First-principles data

[r²SCAN] Zn4HfGeO8 (C2/m): atomic volume = 11.1 Å3/atom
[r²SCAN] Li3S3TeV (R3m, rhombohedral): frequency of the lowest Γ-point optical mode (negative values denote imaginary frequencies) = 55.99 cm^-1
[r²SCAN] N2SSeSr5 (Cm, monoclinic): harmonic mean of the directional hole effective masses = 2.037 m₀
[r2SCAN+SOC] WAsS5 (C2/c), on the lattice of WPS5: density of states within about 0.4 eV of the Fermi energy = 0.355 states/eV per atom